Computed values

When B_Si–Mg_Si in α-quartz silica (space group P3221) (charge -2, spin 1/2, about C1 symmetry, nucleus: O with 1 B at 1.47 Å and 1 Mg at 2.00 Å, with the most spin) is calculated with r2SCAN on HSE06 geometries (remark: in a test radical the isotropic part was over 25% off the all-electron value), the ¹⁷O isotropic hyperfine coupling constant is -99.2 MHz and the anisotropic ¹⁷O hyperfine coupling constant b (A∥ = a + 2b) is -129 MHz.